According to r2SCAN+rVV10, Sn4Si3GeSe12 [P1] has an effective mass of electrons of 1.08 m0.
At the LDA level, CaMg3Bi2N6 [P1] shows an effective mass of electrons of 0.17 m0.
According to PBEsol, BaPb2SrO4 [P4/mmm] (remark: doubtful: the gap is so narrow that the bands may be inverted) has an effective mass of electrons of 0.09 m0.
At the PBEsol level, AgCd2InSe4 [I-42m] (remark: doubtful: the gap is so narrow that the bands may be inverted) shows an effective mass of electrons of 0.03 m0.
According to r2SCAN+D3(BJ), In6Te3Se2S [P1] has an effective mass of electrons of 0.20 m0.
According to rVV10, Na2Bi2O2SSe [P4mm] has an effective mass of electrons of 0.25 m0.
According to TASK, Sn3Mg3Se5Te [P3m1] has an effective mass of electrons of 0.76 m0.
According to optB88-vdW, YAl2ScO6 [P1] has an effective mass of electrons of 0.54 m0.